Calculated properties

wurtzite Al0.75Sc0.25N with In on 4.17% of the cation sites, stress-free, one quasi-random Al34Sc12In2N48 cell | LDA (remark: the same calculation in r2SCAN+rVV10 missed its lab check) | electromechanical coupling kt²: 16.9 %
pristine Cu(111), reaction [C6H6N]* + CoCp2 → C5H5* + [C6H6N]Co(C5H5) (CoCp2 = bis(cyclopentadienyl)cobalt) at a full inhibitor layer of aniline (bound by aniline → C6H6N* + ½ H2; 5.4 per nm²), A = 1.48 nm² per cell | optB88-vdW//r2SCAN+rVV10 (remark: not checked against measurements; a surface atom is drawn up, over an unknown barrier; an inhibitor lifts off the surface, over an unknown barrier; from a constrained structure, not a true saddle) | transition-state energy (relative to the separated reactants): 2.30 eV | activation barrier (from the adsorbed state): 3.07 eV
α-quartz SiO₂, Sn_Si-C_Si, charge +1, spin 1/2, about C1 symmetry, nucleus: Si with 4 O at 1.61 to 1.62 Å, 4.22 Å from the atom with the most spin | r2SCAN on HSE06 geometries (remark: the isotropic part lacks core polarization) | isotropic ²⁹Si hyperfine coupling a: 1.46 MHz | axial ²⁹Si hyperfine coupling b (A∥ = a + 2b): -0.15 MHz
amorphous SiO_x network with stoichiometry x = 1.75 (represented by Si₄₀O₇₀), reaction Si-O + NH3 → Si-NH2 + H-O of one molecule with one Si-O bond, site selected as typical, Si–O distance 1.61 Å, first shell of 4 O for the attacked Si and 2 Si for the leaving O, Si–O–Si = 142° | PBE0-D3(BJ) on r2SCAN+rVV10 geometries (remark: barely checked against measurements; the glass is a bond-switching model; probably about 0.2 eV too low, to judge by coupled cluster on molecules) | transition-state energy (relative to the free gas and the empty glass): 1.64 eV